First-principles data

When the (110) face of inverse Heusler AlCoFe₂ (4.0 Å thin film) is calculated with r2SCAN, the surface energy is 2.2 J m⁻².
When the (010) face of ordered CdS₀.₇₅Se₀.₂₅ [C2/m, No. 12] (5.8 Å thin film) is calculated with r2SCAN, the surface energy is 0.8 J m⁻².
When the (110) face of In₂La₂Pd [C2/m, No. 12] (11.2 Å thin film) is calculated with HSE06 (remark: doubtful: it includes the strain energy of another functional's geometry), the surface energy is 0.9 J m⁻².
We ran MACE-MPA-0 (machine-learned potential) on the (110) surface of Ni4Zn [I4/m] (7.8 Å film) and found that its surface energy is 2.7 J m⁻².
We ran HISS+SOC on the (112̄0) face of GeO₆PbTe [P312, No. 149] (7.7 Å thin film) (remark: doubtful: it includes the strain energy of another functional's geometry) and found that its surface energy is 1.0 J m⁻².
We ran r2SCAN on the (100) face of Ir₂Mg₂Sr [I4/mmm, No. 139] (6.5 Å thin film) and found that its surface energy is 1.4 J m⁻².
When the (112̄0) face of N₂NbY [P6₃/mmc, No. 194] (6.3 Å thin film) is calculated with PBEsol, the surface energy is 2.6 J m⁻².
We ran PBEsol on the (100) face of ordered YSc₁.₅Ga₀.₅N₃ [C2/m, No. 12] (20.6 Å thin film) and found that its surface energy is 1.0 J m⁻².
We ran LDA on the (100) face of HgPb₂S₃ [C2/m, No. 12] (6.0 Å thin film) (remark: doubtful: it includes the strain energy of another functional's geometry) and found that its surface energy is 0.7 J m⁻².
We ran PBEsol on the (001) face of Ag₃Au [Cmcm, No. 63] (9.4 Å thin film) and found that its surface energy is 1.0 J m⁻².
We ran r²SCAN+rVV10 on the (110) surface of Mn2IrAl [F-43m] (4.1 Å film) and found that its surface energy is 2.0 J m⁻².
We ran SevenNet-l3i5 (machine-learned potential) on the (110) surface of IrNiCu2 [P4mm] (9.2 Å film) and found that its surface energy is 1.9 J m⁻².
When the (100) face of Cd₂MgS₃ [Cmc2₁, No. 36] (12.2 Å thin film) is calculated with HSE06, the surface energy is 0.4 J m⁻².
When the (100) face of CoIn₂ [Fddd, No. 70] (5.2 Å thin film) is calculated with HSE06 (remark: doubtful: it includes the strain energy of another functional's geometry), the surface energy is 0.1 J m⁻².
When the (001) face of cubic CrN (6.1 Å thin film) is calculated with TM (remark: not the ground state), the surface energy is 1.7 J m⁻².
We ran HISS on the (11-20) surface of SrMg2As2 [P-3m1] (13.2 Å film) (remark: doubtful: it includes the strain energy of another functional's geometry) and found that its surface energy is 0.9 J m⁻².
We ran HSE06 on the (010) face of Bi₆LaY₅ [C2/m, No. 12] (6.7 Å thin film) (remark: doubtful: it includes the strain energy of another functional's geometry) and found that its surface energy is 1.1 J m⁻².
We ran HSE06 on the (110) surface of GaGe2Sb [I-42d] (8.4 Å film) (remark: doubtful: it includes the strain energy of another functional's geometry) and found that its surface energy is 0.8 J m⁻².
When the (101̄0) face of Au₂La₃Mg₃Pd [P6̄2m, No. 189] (13.4 Å thin film) is calculated with r2SCAN, the surface energy is 1.1 J m⁻².
We ran HSE06 on the (100) surface of Sc5CO5 [C2/m] (14.2 Å film) (remark: doubtful: it includes the strain energy of another functional's geometry) and found that its surface energy is 2.5 J m⁻².
When the (110) surface of Ta2Nb2CrN5 [I4mm] (8.6 Å film) is calculated with PBEsol (remark: not the ground state), the surface energy is 1.3 J m⁻².
We ran HSE06 on the (100) face of O₂Te [Ima2, No. 46] (10.4 Å thin film) (remark: doubtful: the cells may differ in a second way, such as a distortion that only some of them made, so their differences needn't come from the stated change) and found that its surface energy is 0.4 J m⁻².
We ran vdW-DF3-opt1 on the (100) face of CuIr₂Nb [I4/mmm, No. 139] (7.9 Å thin film) (remark: doubtful: it includes the strain energy of another functional's geometry) and found that its surface energy is 3.0 J m⁻².
When the (100) surface of Sc5CN4 [I4/m] (10.7 Å film) is calculated with r2SCAN, the surface energy is 1.9 J m⁻².
When the (001) face of Au₂Mg₈Pd [Immm, No. 71] (18.7 Å thin film) is calculated with PET-OMat-S (machine-learned potential), the surface energy is 0.8 J m⁻².
When the (010) face of CoGeV [Pnma, No. 62] (3.6 Å thin film) is calculated with HSE06 (remark: doubtful: it includes the strain energy of another functional's geometry), the surface energy is 2.2 J m⁻².
We ran HSE03+SOC on the (112̄0) face of MoNbTi [P3m1, No. 156] (4.5 Å thin film) (remark: doubtful: it includes the strain energy of another functional's geometry) and found that its surface energy is 2.4 J m⁻².
We ran r2SCAN on the (11-20) surface of CaLaAsSe [R3m] (6.4 Å film) and found that its surface energy is 1.1 J m⁻².
We ran HISS on the (100) surface of EuAu2Ge2 [I4/mmm] (4.4 Å film) (remark: doubtful: it includes the strain energy of another functional's geometry) and found that its surface energy is 0.9 J m⁻².
We ran r2SCAN on the (110) face of F₆GeTl₂ [Fm3̄m, No. 225] (9.0 Å thin film) and found that its surface energy is 0.1 J m⁻².
We ran r2SCAN on the (112̄0) face of Cl₆GeScTl [P312, No. 149] (10.0 Å thin film) and found that its surface energy is 0.2 J m⁻².
We ran PBEsol on the (001) surface of MgB2C2 [Pnnm] (8.3 Å film) and found that its surface energy is 2.7 J m⁻².